DFT results

Q: What does VASP (LDA) give for 20 nm P-doped Si (4×10²⁰ cm⁻³) on In-doped Si (1×10¹⁸ cm⁻³) after annealing at 1200 °C for 0.06 s?
A: The drive-in is 22.1 nm, the sheet resistance is 191 Ω/sq, the slope at the junction is 2.54 nm/decade and the active dopant at the surface is 33.0 10¹⁹ cm⁻³.

Task: estimate the VASP (r²SCAN) with the Fermi model result for 55 nm Si with [As] = 3×10²⁰ cm⁻³ on a background of [B] = 5×10¹⁸ cm⁻³ (anneal: 1250 °C, 0.005 s, interstitial multiplier 5).
Answer: drive-in 8.60 nm, sheet resistance 106 Ω/sq, slope at the junction 1.74 nm/decade and active dopant at the surface 22.2 10¹⁹ cm⁻³